Calculated properties

Task: estimate the DFT-r2SCAN result for an O atom (bonded to 1 In and 3 Ga; to 1 In and 2 Ga without the defect; 2.61 Å from the defect) at interstitial H (charge -1; as H on metal; nearest metals Ga at 1.7 Å, Ga at 2.0 Å, In at 3.1 Å, In at 3.1 Å and In at 3.3 Å) in amorphous In-Ga mixed oxide with a molar In-to-Ga ratio of 1:1 (remark: not checked against measurements; a learned potential made the glass; usually not the lowest form at this charge; without the cell's charged background, about 0.2 eV higher per unit of positive charge; with the core hole its sign may differ).
Answer: O 1s binding energy shift in the initial-state approximation, relative to the O mean in the pristine film 0.16 eV and O 1s BE shift (initial state only, same atom, defective minus pristine) -0.19 eV

Task: estimate the DFT-r2SCAN result for an O atom (bonded to 3 In; to 3 In and 1 Zn without the defect; 2.59 Å from the defect) at an O vacancy (charge +2; the missing O was bonded to 1 In and 2 Zn; nearest metals Zn at 2.1 Å, Zn at 2.1 Å, In at 2.5 Å, In at 3.4 Å and Zn at 3.5 Å) in amorphous In-Zn mixed oxide with a molar In-to-Zn ratio of 1:1 (remark: not checked against measurements; a learned potential made the glass; without the cell's charged background, about 0.2 eV higher per unit of positive charge; with the core hole its sign may differ).
Answer: O 1s binding energy shift in the initial-state approximation, relative to the O mean in the pristine film 0.00 eV and O 1s BE shift (initial state only, same atom, defective minus pristine) -0.06 eV

Q: What does DFT-r2SCAN give for an O atom (neighbours Ga at 1.88 Å (which has 5 O), In at 2.06 Å (6 O), In at 2.17 Å (6 O); 3.12 Å from the defect) at an O vacancy (charge 0; the missing O was bonded to 3 Ga; nearest metals Ga at 1.5 Å, Ga at 1.5 Å, Ga at 2.4 Å, Ga at 3.0 Å and Ga at 3.0 Å) in amorphous In-Ga mixed oxide with a molar In-to-Ga ratio of 1:2 (remark: not checked against measurements; a learned potential made the glass; with the core hole its sign may differ)?
A: The O 1s binding energy shift in the initial-state approximation, relative to the O mean in the pristine film is -0.59 eV and the O 1s BE shift (initial state only, same atom, defective minus pristine) is -0.67 eV.

Q: What does DFT-r2SCAN give for an O atom (bonded to 2 In and 1 Zn; to 3 In and 1 Zn without the defect; 2.86 Å from the defect) at an O vacancy (charge +2; the missing O was bonded to 3 In; nearest metals In at 2.0 Å, In at 2.3 Å, Zn at 3.3 Å, In at 3.3 Å and In at 3.6 Å) in amorphous In-Zn mixed oxide with a molar In-to-Zn ratio of 2:1 (remark: not checked against measurements; a learned potential made the glass; the structure isn't a minimum in HSE06; includes a lasting rearrangement of the glass; without the cell's charged background, about 0.2 eV higher per unit of positive charge; with the core hole its sign may differ)?
A: The O 1s binding energy shift in the initial-state approximation, relative to the O mean in the pristine film is -0.09 eV and the O 1s BE shift (initial state only, same atom, defective minus pristine) is -0.28 eV.

Q: What does DFT-r2SCAN give for an O atom (bonded to 3 Ga; 2.63 Å from the defect) at an O vacancy holding one H (charge -1; as H on metal; the missing O was bonded to 2 Ga and 1 Zn; nearest metals Ga at 1.2 Å, Ga at 1.7 Å, Zn at 2.7 Å, Ga at 3.5 Å and Zn at 3.6 Å) in amorphous Ga-Zn mixed oxide with a molar Ga-to-Zn ratio of 1:1 (remark: not checked against measurements; a learned potential made the glass; metals trap two of the electrons; without the cell's charged background, about 0.2 eV higher per unit of positive charge; with the core hole its sign may differ)?
A: The O 1s binding energy shift in the initial-state approximation, relative to the O mean in the pristine film is -0.07 eV and the O 1s BE shift (initial state only, same atom, defective minus pristine) is -0.47 eV.

Task: estimate the DFT-r2SCAN result for an O atom (bonded to 2 In and 1 Ga; 3.03 Å from the defect) at an O vacancy (charge +2; the missing O was bonded to 4 In; nearest metals In at 2.4 Å, In at 2.4 Å, In at 2.6 Å, In at 2.7 Å and Ga at 3.3 Å) in amorphous InGaZnO_x (In/Ga/Zn molar ratio 3/2/1) (remark: not checked against measurements; a learned potential made the glass; includes a lasting rearrangement of the glass; without the cell's charged background, about 0.2 eV higher per unit of positive charge; with the core hole its sign may differ).
Answer: O 1s binding energy shift in the initial-state approximation, relative to the O mean in the pristine film -0.05 eV and O 1s BE shift (initial state only, same atom, defective minus pristine) 0.20 eV

Task: estimate the DFT-r2SCAN result for an O atom (neighbours In at 2.16 Å (which has 5 O), In at 2.18 Å (5 O), Zn at 2.22 Å (5 O), In at 2.29 Å (6 O); 2.15 Å from the defect) at an O vacancy (charge +2; the missing O was bonded to 2 In and 1 Zn; nearest metals Zn at 1.7 Å, In at 2.5 Å, In at 2.6 Å, In at 3.4 Å and In at 3.5 Å) in amorphous InGaZnO_x (In/Ga/Zn molar ratio 10/1/1) (remark: not checked against measurements; a learned potential made the glass; without the cell's charged background, about 0.2 eV higher per unit of positive charge; with the core hole its sign may differ).
Answer: O 1s binding energy shift in the initial-state approximation, relative to the O mean in the pristine film 0.69 eV and O 1s BE shift (initial state only, same atom, defective minus pristine) 0.73 eV

Task: estimate the DFT-r2SCAN result for an O atom (bonded to 2 Ga and 1 Zn; 2.89 Å from the defect) at an O vacancy (charge 0; the missing O was bonded to 3 Ga; nearest metals Ga at 1.5 Å, Ga at 1.7 Å, Ga at 2.5 Å, Ga at 3.3 Å and Ga at 3.5 Å) in amorphous InGaZnO_x (In/Ga/Zn molar ratio 1/4/1) (remark: not checked against measurements; a learned potential made the glass; with the core hole its sign may differ).
Answer: O 1s binding energy shift in the initial-state approximation, relative to the O mean in the pristine film -0.17 eV and O 1s BE shift (initial state only, same atom, defective minus pristine) 0.14 eV

Task: estimate the DFT-r2SCAN result for an O atom (bonded to 2 In and 2 Zn; 3.49 Å from the defect) at an O vacancy holding one H (charge -1; as H on metal; the missing O was bonded to 4 In; nearest metals In at 1.8 Å, In at 1.9 Å, In at 2.1 Å, In at 2.8 Å and Ga at 3.7 Å) in amorphous InGaZnO_x (In/Ga/Zn molar ratio 5/1/3) (remark: not checked against measurements; a learned potential made the glass; it may ionize in a larger cell; metals trap two of the electrons, and in HSE06 such forms are almost never as stable as charge +1; without the cell's charged background, about 0.2 eV higher per unit of positive charge; with the core hole its sign may differ).
Answer: O 1s binding energy shift in the initial-state approximation, relative to the O mean in the pristine film -0.16 eV and O 1s BE shift (initial state only, same atom, defective minus pristine) -0.03 eV

Task: estimate the DFT-r2SCAN result for an O atom (bonded to 3 Ga; 3.15 Å from the defect) at an O vacancy (charge 0; the missing O was bonded to 1 Ga and 3 Zn; nearest metals Ga at 1.6 Å, Zn at 1.6 Å, Zn at 2.1 Å, Zn at 2.4 Å and Ga at 3.4 Å) in amorphous InGaZnO_x (In/Ga/Zn molar ratio 1/3/6) (remark: not checked against measurements; a learned potential made the glass; with the core hole its sign may differ).
Answer: O 1s binding energy shift in the initial-state approximation, relative to the O mean in the pristine film 0.48 eV and O 1s BE shift (initial state only, same atom, defective minus pristine) -0.03 eV

Q: What does DFT-r2SCAN give for an O atom (bonded to 1 Ga and 2 Zn; 3.49 Å from the defect) at an O vacancy holding one H (charge +1; as H on metal; the missing O was bonded to 3 Ga; nearest metals Ga at 1.9 Å, Ga at 2.0 Å, Ga at 2.3 Å, Ga at 3.4 Å and Ga at 3.4 Å) in amorphous Ga-Zn mixed oxide with a molar Ga-to-Zn ratio of 5:1 (remark: not checked against measurements; a learned potential made the glass; without the cell's charged background, about 0.2 eV higher per unit of positive charge; with the core hole its sign may differ)?
A: The O 1s binding energy shift in the initial-state approximation, relative to the O mean in the pristine film is -0.24 eV and the O 1s BE shift (initial state only, same atom, defective minus pristine) is 0.12 eV.

Task: estimate the DFT-r2SCAN result for an O atom (bonded to 1 In and 2 Ga; 2.72 Å from the defect) at an O vacancy (charge 0; the missing O was bonded to 1 In and 2 Ga; nearest metals Ga at 1.6 Å, Ga at 2.1 Å, In at 2.2 Å, Ga at 3.0 Å and Ga at 3.3 Å) in amorphous In-Ga mixed oxide with a molar In-to-Ga ratio of 1:5 (remark: not checked against measurements; a learned potential made the glass; with the core hole its sign may differ).
Answer: O 1s binding energy shift in the initial-state approximation, relative to the O mean in the pristine film -0.23 eV and O 1s BE shift (initial state only, same atom, defective minus pristine) 0.33 eV

Task: estimate the DFT-r2SCAN result for an O atom (bonded to 3 In; to 3 In and 1 Zn without the defect; 2.85 Å from the defect) at an O vacancy (charge +2; the missing O was bonded to 2 In, 1 Ga and 1 Zn; nearest metals In at 2.3 Å, In at 2.6 Å, Zn at 2.7 Å, Ga at 2.7 Å and In at 3.4 Å) in amorphous InGaZnO_x (In/Ga/Zn molar ratio 2/3/1) (remark: not checked against measurements; a learned potential made the glass; without the cell's charged background, about 0.2 eV higher per unit of positive charge; with the core hole its sign may differ).
Answer: O 1s binding energy shift in the initial-state approximation, relative to the O mean in the pristine film -0.13 eV and O 1s BE shift (initial state only, same atom, defective minus pristine) -0.21 eV

Q: What does DFT-r2SCAN give for an O atom (bonded to 4 Zn; 3.77 Å from the defect) at interstitial H (charge +1; as a hydroxyl; nearest metals Zn at 2.4 Å, Zn at 2.5 Å, Zn at 2.5 Å, Zn at 2.6 Å and In at 2.7 Å) in amorphous In-Zn mixed oxide with a molar In-to-Zn ratio of 1:5 (remark: not checked against measurements; a learned potential made the glass; without the cell's charged background, about 0.2 eV higher per unit of positive charge; with the core hole its sign may differ)?
A: The O 1s binding energy shift in the initial-state approximation, relative to the O mean in the pristine film is 0.32 eV and the O 1s BE shift (initial state only, same atom, defective minus pristine) is -0.10 eV.

Task: estimate the DFT-r2SCAN result for an O atom (bonded to 2 Ga and 1 Zn; 3.95 Å from the defect) at interstitial H (charge +1; as a hydroxyl; nearest metals Zn at 2.3 Å, Ga at 2.3 Å, Zn at 2.8 Å, Ga at 2.9 Å and Ga at 3.0 Å) in amorphous In-Ga-Zn oxide (In:Ga:Zn = 1:3:2) (remark: not checked against measurements; a learned potential made the glass; includes a lasting rearrangement of the glass; without the cell's charged background, about 0.2 eV higher per unit of positive charge; with the core hole its sign may differ).
Answer: O 1s binding energy shift in the initial-state approximation, relative to the O mean in the pristine film 0.05 eV and O 1s BE shift (initial state only, same atom, defective minus pristine) 0.03 eV

Task: estimate the DFT-r2SCAN result for an O atom (bonded to 3 Ga; 2.86 Å from the defect) at an O vacancy (charge 0; the missing O was bonded to 2 Ga; nearest metals Ga at 1.4 Å, Ga at 1.6 Å, Ga at 2.7 Å, Ga at 3.6 Å and Ga at 3.6 Å) in Ga₂O₃ in the amorphous state (remark: not checked against measurements; a learned potential made the glass; with the core hole its sign may differ).
Answer: O 1s binding energy shift in the initial-state approximation, relative to the O mean in the pristine film 0.70 eV and O 1s BE shift (initial state only, same atom, defective minus pristine) 0.24 eV

Task: estimate the DFT-r2SCAN result for an O atom (bonded to 1 In and 2 Ga; 2.97 Å from the defect) at interstitial H (charge +1; as a hydroxyl; nearest metals Zn at 2.4 Å, Zn at 2.5 Å, In at 2.5 Å, Ga at 2.7 Å and In at 2.7 Å) in amorphous InGaZnO_x (In/Ga/Zn molar ratio 2/1/3) (remark: not checked against measurements; a learned potential made the glass; includes a lasting rearrangement of the glass; without the cell's charged background, about 0.2 eV higher per unit of positive charge; with the core hole its sign may differ).
Answer: O 1s binding energy shift in the initial-state approximation, relative to the O mean in the pristine film -0.02 eV and O 1s BE shift (initial state only, same atom, defective minus pristine) -0.05 eV

Task: estimate the DFT-r2SCAN result for an O atom (bonded to 5 In; 3.02 Å from the defect) at interstitial H (charge -1; as a hydroxyl; nearest metals Ga at 2.6 Å, In at 2.7 Å, In at 2.7 Å, In at 2.8 Å and Ga at 3.0 Å) in amorphous In-Ga mixed oxide with a molar In-to-Ga ratio of 2:1 (remark: not checked against measurements; a learned potential made the glass; it may ionize in a larger cell; metals trap two of the electrons, and in HSE06 such forms are almost never as stable as charge +1; without the cell's charged background, about 0.2 eV higher per unit of positive charge; with the core hole its sign may differ).
Answer: O 1s binding energy shift in the initial-state approximation, relative to the O mean in the pristine film 0.10 eV and O 1s BE shift (initial state only, same atom, defective minus pristine) -0.05 eV

Task: estimate the DFT-r2SCAN result for an O atom (bonded to 1 In and 3 Zn; 3.49 Å from the defect) at an O vacancy with one H 2.2 Å away (charge -1; as H on metal; the missing O was bonded to 2 Ga and 1 Zn; the metals nearest to the vacant site are Ga at 1.6 Å, Ga at 1.6 Å, Zn at 2.1 Å, Ga at 3.2 Å and Zn at 3.4 Å) in InGaZnO₄ quenched into the amorphous state at 3 K ps⁻¹ (remark: not checked against measurements; a learned potential made the glass; metals trap two of the electrons, and in HSE06 such forms are almost never as stable as charge +1; without the cell's charged background, about 0.2 eV higher per unit of positive charge; with the core hole its sign may differ).
Answer: O 1s binding energy shift in the initial-state approximation, relative to the O mean in the pristine film 0.37 eV and O 1s BE shift (initial state only, same atom, defective minus pristine) -0.01 eV

Task: estimate the DFT-r2SCAN result for an O atom (bonded to 4 Zn; 3.52 Å from the defect) at an O vacancy (charge +2; the missing O was bonded to 1 In and 3 Zn; nearest metals Zn at 2.2 Å, Zn at 2.2 Å, In at 2.6 Å, Zn at 2.6 Å and Zn at 3.5 Å) in amorphous In-Zn mixed oxide with a molar In-to-Zn ratio of 1:3 (remark: not checked against measurements; a learned potential made the glass; without the cell's charged background, about 0.2 eV higher per unit of positive charge; with the core hole its sign may differ).
Answer: O 1s binding energy shift in the initial-state approximation, relative to the O mean in the pristine film 0.11 eV and O 1s BE shift (initial state only, same atom, defective minus pristine) 0.21 eV

Task: estimate the DFT-r2SCAN result for an O atom (bonded to 3 In and 1 Zn; to 3 In without the defect; 2.71 Å from the defect) at an O vacancy holding two H (charge 0; as two H on metals; the missing O was bonded to 2 In and 2 Zn; nearest metals Zn at 1.9 Å, In at 2.4 Å, Zn at 2.6 Å, In at 2.8 Å and Zn at 3.0 Å) in amorphous In-Zn mixed oxide with a molar In-to-Zn ratio of 1:2 (remark: not checked against measurements; a learned potential made the glass; with the core hole its sign may differ).
Answer: O 1s binding energy shift in the initial-state approximation, relative to the O mean in the pristine film -0.17 eV and O 1s BE shift (initial state only, same atom, defective minus pristine) -0.02 eV

Q: What does DFT-r2SCAN give for an O atom (bonded to 2 In and 2 Zn; 2.98 Å from the defect) at an O vacancy holding one H (charge -1; as H on metal; the missing O was bonded to 1 In and 3 Zn; nearest metals Zn at 1.7 Å, Zn at 1.9 Å, In at 2.0 Å, Zn at 2.1 Å and Zn at 3.3 Å) in amorphous InGaZnO_x (In/Ga/Zn molar ratio 3/1/2) (remark: not checked against measurements; a learned potential made the glass; it may ionize in a larger cell; metals trap two of the electrons, and in HSE06 such forms are almost never as stable as charge +1; without the cell's charged background, about 0.2 eV higher per unit of positive charge; with the core hole its sign may differ)?
A: The O 1s binding energy shift in the initial-state approximation, relative to the O mean in the pristine film is 0.21 eV and the O 1s BE shift (initial state only, same atom, defective minus pristine) is 0.07 eV.

Q: What does DFT-r2SCAN give for an O atom (bonded to 1 In, 1 Ga and 1 Zn; to 1 In, 2 Ga and 1 Zn without the defect; 3.09 Å from the defect) at an O vacancy (charge +2; the missing O was bonded to 1 In and 2 Ga; nearest metals Ga at 1.8 Å, In at 2.4 Å, Ga at 2.7 Å, Ga at 3.2 Å and In at 3.6 Å) in amorphous InGaZnO_x (In/Ga/Zn molar ratio 1/1/2) (remark: not checked against measurements; a learned potential made the glass; without the cell's charged background, about 0.2 eV higher per unit of positive charge; with the core hole its sign may differ)?
A: The O 1s binding energy shift in the initial-state approximation, relative to the O mean in the pristine film is -0.40 eV and the O 1s BE shift (initial state only, same atom, defective minus pristine) is -0.54 eV.

Q: What does DFT-r2SCAN give for an O atom (bonded to 1 In and 2 Ga; 2.32 Å from the defect) at interstitial H (charge -1; as H on metal; nearest metals In at 1.8 Å, In at 2.3 Å, Ga at 2.4 Å, Ga at 2.6 Å and Ga at 2.9 Å) in amorphous In-Ga mixed oxide with a molar In-to-Ga ratio of 3:1 (remark: not checked against measurements; a learned potential made the glass; it may ionize in a larger cell; usually not the lowest form at this charge; without the cell's charged background, about 0.2 eV higher per unit of positive charge; with the core hole its sign may differ)?
A: The O 1s binding energy shift in the initial-state approximation, relative to the O mean in the pristine film is -0.28 eV and the O 1s BE shift (initial state only, same atom, defective minus pristine) is -0.13 eV.

Task: estimate the DFT-r2SCAN result for an O atom (bonded to 1 Ga and 3 Zn; 2.87 Å from the defect) at interstitial H (charge +1; as a hydroxyl; nearest metals Zn at 2.5 Å, Zn at 2.5 Å, Zn at 2.5 Å, Zn at 2.8 Å and Zn at 2.8 Å) in amorphous Ga-Zn oxide (Ga:Zn = 1:2) (remark: not checked against measurements; a learned potential made the glass; without the cell's charged background, about 0.2 eV higher per unit of positive charge; with the core hole its sign may differ).
Answer: O 1s binding energy shift in the initial-state approximation, relative to the O mean in the pristine film 0.36 eV and O 1s BE shift (initial state only, same atom, defective minus pristine) -0.09 eV

Task: estimate the DFT-r2SCAN result for an O atom (bonded to 1 In and 2 Ga; to 2 In and 2 Ga without the defect; 2.99 Å from the defect) at an O vacancy holding two H (charge 0; as two H on metals; the missing O was bonded to 2 In and 1 Ga; nearest metals In at 1.8 Å, Ga at 2.0 Å, In at 2.9 Å, Zn at 3.1 Å and In at 3.3 Å) in amorphous InGaZnO_x (In/Ga/Zn molar ratio 3/1/1) (remark: not checked against measurements; a learned potential made the glass; includes a lasting rearrangement of the glass; with the core hole its sign may differ).
Answer: O 1s binding energy shift in the initial-state approximation, relative to the O mean in the pristine film 0.69 eV and O 1s BE shift (initial state only, same atom, defective minus pristine) 0.08 eV

Q: What does DFT-r2SCAN give for an O atom (bonded to 3 In; 1.90 Å from the defect) at interstitial H (charge +1; as a hydroxyl; nearest metals In at 2.4 Å, In at 2.7 Å, In at 2.7 Å, In at 2.8 Å and In at 2.8 Å) in In₂O₃ in the amorphous state (remark: not checked against measurements; a learned potential made the glass; without the cell's charged background, about 0.2 eV higher per unit of positive charge; with the core hole its sign may differ)?
A: The O 1s binding energy shift in the initial-state approximation, relative to the O mean in the pristine film is -0.23 eV and the O 1s BE shift (initial state only, same atom, defective minus pristine) is 0.29 eV.

Q: What does DFT-r2SCAN give for an O atom (bonded to 2 Ga and 2 Zn; to 1 Ga and 2 Zn without the defect; 3.99 Å from the defect) at interstitial H (charge +1; as a hydroxyl; nearest metals Ga at 2.5 Å, Zn at 2.6 Å, Ga at 3.2 Å, Zn at 3.3 Å and Ga at 3.3 Å) in amorphous Ga-Zn mixed oxide with a molar Ga-to-Zn ratio of 2:1 (remark: not checked against measurements; a learned potential made the glass; includes a lasting rearrangement of the glass; without the cell's charged background, about 0.2 eV higher per unit of positive charge; with the core hole its sign may differ)?
A: The O 1s binding energy shift in the initial-state approximation, relative to the O mean in the pristine film is -0.18 eV and the O 1s BE shift (initial state only, same atom, defective minus pristine) is 1.20 eV.

Task: estimate the DFT-r2SCAN result for an O atom (bonded to 2 Ga and 2 Zn; 3.48 Å from the defect) at an O vacancy (charge +2; the missing O was bonded to 1 Ga and 2 Zn; nearest metals Ga at 1.8 Å, Zn at 2.1 Å, Zn at 2.5 Å, Zn at 3.2 Å and Zn at 3.6 Å) in amorphous Ga-Zn oxide (Ga:Zn = 1:5) (remark: not checked against measurements; a learned potential made the glass; without the cell's charged background, about 0.2 eV higher per unit of positive charge; with the core hole its sign may differ).
Answer: O 1s binding energy shift in the initial-state approximation, relative to the O mean in the pristine film 0.40 eV and O 1s BE shift (initial state only, same atom, defective minus pristine) -0.37 eV

Q: What does DFT-r2SCAN give for an O atom (bonded to 1 In, 1 Ga and 1 Zn; to 2 In, 1 Ga and 1 Zn without the defect; 3.02 Å from the defect) at interstitial H (charge -1; as a hydroxyl; nearest metals Zn at 2.3 Å, Zn at 2.4 Å, Zn at 2.6 Å, Ga at 2.8 Å and Ga at 3.5 Å) in amorphous In-Ga-Zn oxide (In:Ga:Zn = 1:2:1) (remark: not checked against measurements; a learned potential made the glass; metals trap two of the electrons, and in HSE06 such forms are almost never as stable as charge +1; includes a lasting rearrangement of the glass; without the cell's charged background, about 0.2 eV higher per unit of positive charge; with the core hole its sign may differ)?
A: The O 1s binding energy shift in the initial-state approximation, relative to the O mean in the pristine film is -0.22 eV and the O 1s BE shift (initial state only, same atom, defective minus pristine) is -0.41 eV.

Q: What does DFT-r2SCAN give for an O atom (bonded to 3 In and 1 Zn; 3.63 Å from the defect) at an O vacancy with one H 3.4 Å away (charge -1; as H on metal; the missing O was bonded to 1 In, 1 Ga and 2 Zn; the metals nearest to the vacant site are In at 1.4 Å, In at 2.1 Å, In at 2.1 Å, Zn at 3.0 Å and Ga at 3.4 Å) in amorphous InGaZnO_x (In/Ga/Zn molar ratio 4/2/3) (remark: not checked against measurements; a learned potential made the glass; metals trap two of the electrons, and in HSE06 such forms are almost never as stable as charge +1; without the cell's charged background, about 0.2 eV higher per unit of positive charge; with the core hole its sign may differ)?
A: The O 1s binding energy shift in the initial-state approximation, relative to the O mean in the pristine film is -0.14 eV and the O 1s BE shift (initial state only, same atom, defective minus pristine) is -0.15 eV.